## amorphous phase of InGaZnO4 (3 K/ps quench), O atom (bonded to 2 In and 2 Zn; 3.58 Å from the defect) at an O vacancy holding one H (charge -1; as H on metal; the missing O was bonded to 1 Ga and 2 Zn; nearest metals Ga at 1.8 Å, Zn at 2.0 Å, Zn at 2.7 Å, Ga at 3.0 Å and Ga at 3.3 Å)
r²SCAN results
remark: not checked against measurements; a learned potential made the glass; metals trap two of the electrons, and in HSE06 such forms are almost never as stable as charge +1; includes a lasting rearrangement of the glass; without the cell's charged background, about 0.2 eV higher per unit of positive charge; with the core hole its sign may differ
initial-state O 1s binding-energy shift (relative to its element's mean in the defect-free film): -0.29 eV
initial-state O 1s binding-energy shift (relative to the same atom without the defect): -0.44 eV

## In-Ga-Zn oxide (amorphous, 3:2:1 metal atomic ratio), O atom (bonded to 2 In and 1 Ga; 2.41 Å from the defect) at an O vacancy (charge +2; the missing O was bonded to 2 In and 1 Ga; nearest metals In at 2.0 Å, In at 2.4 Å, Ga at 2.6 Å, Ga at 3.0 Å and Ga at 3.4 Å)
r²SCAN results
remark: not checked against measurements; a learned potential made the glass; without the cell's charged background, about 0.2 eV higher per unit of positive charge; with the core hole its sign may differ
initial-state O 1s binding-energy shift (relative to its element's mean in the defect-free film): -0.26 eV
initial-state O 1s binding-energy shift (relative to the same atom without the defect): 0.20 eV

## In-Ga-Zn oxide (amorphous, 1:2:1 metal atomic ratio), O atom (bonded to 1 In and 2 Ga; 3.90 Å from the defect) at an O vacancy holding one H (charge -1; as H on metal; the missing O was bonded to 1 Ga and 3 Zn; nearest metals Zn at 1.7 Å, Zn at 1.8 Å, Zn at 2.3 Å, Ga at 2.8 Å and In at 3.5 Å)
r²SCAN results
remark: not checked against measurements; a learned potential made the glass; metals trap two of the electrons, and in HSE06 such forms are almost never as stable as charge +1; without the cell's charged background, about 0.2 eV higher per unit of positive charge; with the core hole its sign may differ
initial-state O 1s binding-energy shift (relative to its element's mean in the defect-free film): -0.10 eV
initial-state O 1s binding-energy shift (relative to the same atom without the defect): 0.10 eV

## amorphous Ga-Zn oxide (Ga:Zn = 2:1), O atom (bonded to 2 Ga and 1 Zn; 2.42 Å from the defect) at an O vacancy holding one H (charge -1; as H on metal; the missing O was bonded to 2 Ga and 1 Zn; nearest metals Ga at 1.3 Å, Ga at 2.0 Å, Zn at 2.1 Å, Ga at 3.1 Å and Ga at 3.3 Å)
r²SCAN results
remark: not checked against measurements; a learned potential made the glass; metals trap two of the electrons, and in HSE06 such forms are almost never as stable as charge +1; without the cell's charged background, about 0.2 eV higher per unit of positive charge; with the core hole its sign may differ
initial-state O 1s binding-energy shift (relative to its element's mean in the defect-free film): 0.11 eV
initial-state O 1s binding-energy shift (relative to the same atom without the defect): -0.14 eV

## In-Ga-Zn oxide (amorphous, 4:1:1 metal atomic ratio), O atom (bonded to 3 In and 1 Ga; 2.82 Å from the defect) at an O vacancy holding one H (charge +1; as H on metal; the missing O was bonded to 2 In and 2 Ga; nearest metals Ga at 1.8 Å, Ga at 2.0 Å, In at 2.3 Å, In at 2.4 Å and Ga at 3.4 Å)
r²SCAN results
remark: not checked against measurements; a learned potential made the glass; without the cell's charged background, about 0.2 eV higher per unit of positive charge; with the core hole its sign may differ
initial-state O 1s binding-energy shift (relative to its element's mean in the defect-free film): 0.39 eV
initial-state O 1s binding-energy shift (relative to the same atom without the defect): 0.09 eV

## amorphous InGaO_x (In/Ga = 1/1), O atom (bonded to 2 In and 1 Ga; 2.02 Å from the defect) at an O vacancy (charge +2; the missing O was bonded to 4 In; nearest metals In at 2.1 Å, In at 2.2 Å, In at 2.5 Å, In at 2.7 Å and Ga at 3.7 Å)
r²SCAN results
remark: not checked against measurements; a learned potential made the glass; without the cell's charged background, about 0.2 eV higher per unit of positive charge; with the core hole its sign may differ
initial-state O 1s binding-energy shift (relative to its element's mean in the defect-free film): -0.55 eV
initial-state O 1s binding-energy shift (relative to the same atom without the defect): -0.17 eV

## In-Ga-Zn oxide (amorphous, 3:1:2 metal atomic ratio), O atom (bonded to 2 In, 1 Ga and 1 Zn; to 1 In, 1 Ga and 1 Zn without the defect; 2.90 Å from the defect) at interstitial H (charge +1; as a hydroxyl; nearest metals In at 2.5 Å, Zn at 2.5 Å, Zn at 2.5 Å, Ga at 2.7 Å and Ga at 3.0 Å)
r²SCAN results
remark: not checked against measurements; a learned potential made the glass; without the cell's charged background, about 0.2 eV higher per unit of positive charge; with the core hole its sign may differ
initial-state O 1s binding-energy shift (relative to its element's mean in the defect-free film): -0.27 eV
initial-state O 1s binding-energy shift (relative to the same atom without the defect): 0.16 eV

## amorphous InZnO_x (In/Zn = 1/5), O atom (bonded to 1 In and 3 Zn; 3.25 Å from the defect) at interstitial H (charge -1; as a hydroxyl; nearest metals In at 2.3 Å, Zn at 2.4 Å, Zn at 2.5 Å, Zn at 2.5 Å and Zn at 2.6 Å)
r²SCAN results
remark: not checked against measurements; a learned potential made the glass; metals trap two of the electrons, and in HSE06 such forms are almost never as stable as charge +1; without the cell's charged background, about 0.2 eV higher per unit of positive charge; with the core hole its sign may differ
initial-state O 1s binding-energy shift (relative to its element's mean in the defect-free film): 0.08 eV
initial-state O 1s binding-energy shift (relative to the same atom without the defect): -0.07 eV

## In-Ga-Zn oxide (amorphous, 2:3:1 metal atomic ratio), O atom (bonded to 1 In, 1 Ga and 1 Zn; to 1 In, 2 Ga and 1 Zn without the defect; 3.85 Å from the defect) at interstitial H (charge -1; as a hydroxyl; nearest metals Ga at 2.5 Å, Ga at 2.6 Å, Ga at 2.6 Å, In at 2.9 Å and In at 2.9 Å)
r²SCAN results
remark: not checked against measurements; a learned potential made the glass; it may ionize in a larger cell; metals trap two of the electrons, and in HSE06 such forms are almost never as stable as charge +1; without the cell's charged background, about 0.2 eV higher per unit of positive charge; with the core hole its sign may differ
initial-state O 1s binding-energy shift (relative to its element's mean in the defect-free film): 0.07 eV
initial-state O 1s binding-energy shift (relative to the same atom without the defect): -0.33 eV

## amorphous In-Ga-Zn oxide (In:Ga:Zn = 10:1:1), O atom (of a hydroxyl; neighbours In at 2.08 Å (which has 5 O), In at 2.13 Å (6 O); H at 0.970 Å; 0.97 Å from the defect) at interstitial H (charge +1; as a hydroxyl; nearest metals In at 2.5 Å, In at 2.7 Å, Ga at 2.7 Å, In at 2.8 Å and In at 2.9 Å)
r²SCAN results
remark: not checked against measurements; a learned potential made the glass; includes a lasting rearrangement of the glass; without the cell's charged background, about 0.2 eV higher per unit of positive charge; with the core hole its sign may differ
initial-state O 1s binding-energy shift (relative to its element's mean in the defect-free film): 0.61 eV
initial-state O 1s binding-energy shift (relative to the same atom without the defect): 1.02 eV

## In-Ga-Zn oxide (amorphous, 2:2:1 metal atomic ratio), O atom (bonded to 3 Ga; 3.24 Å from the defect) at interstitial H (charge -1; as a hydroxyl; nearest metals Zn at 2.4 Å, Ga at 2.5 Å, In at 2.5 Å, In at 3.0 Å and Ga at 3.2 Å)
r²SCAN results
remark: not checked against measurements; a learned potential made the glass; it may ionize in a larger cell; metals trap two of the electrons, and in HSE06 such forms are almost never as stable as charge +1; without the cell's charged background, about 0.2 eV higher per unit of positive charge; with the core hole its sign may differ
initial-state O 1s binding-energy shift (relative to its element's mean in the defect-free film): -0.01 eV
initial-state O 1s binding-energy shift (relative to the same atom without the defect): -0.15 eV

## amorphous In-Ga-Zn oxide (In:Ga:Zn = 1:3:2), O atom (bonded to 2 In and 1 Ga; 3.59 Å from the defect) at an O vacancy holding one H (charge -1; as H on metal; the missing O was bonded to 1 In, 1 Ga and 1 Zn; nearest metals Zn at 1.8 Å, In at 2.3 Å, Ga at 2.8 Å, Zn at 3.2 Å and Ga at 3.5 Å)
r²SCAN results
remark: not checked against measurements; a learned potential made the glass; metals trap two of the electrons, and in HSE06 such forms are almost never as stable as charge +1; includes a lasting rearrangement of the glass; without the cell's charged background, about 0.2 eV higher per unit of positive charge; with the core hole its sign may differ
initial-state O 1s binding-energy shift (relative to its element's mean in the defect-free film): -0.14 eV
initial-state O 1s binding-energy shift (relative to the same atom without the defect): 0.12 eV